First-principles data

compound & space group & system & method & result \\
\hline
tetragonal Ag$_2$HgO$_4$ & I4$_1$/a & - & DFT-PBEsol & mean electron effective mass 2.43 electron masses \\
Hf6Ta2Si2GeC & C2 & - & DFT-r2SCAN & formation energy -0.52 eV per atom \\
monoclinic Al$_3$As$_8$Ga$_4$In & Pm & Be incorporated on the Al sublattice (site 1 of 3), 1 of 6 replaced & PET-OMAD-S (machine-learned potential) & substitution energy 0.71 eV \\
V5W3 & Cmmm & - & r2SCAN+SOC & volume 14.2 Å³ per atom \\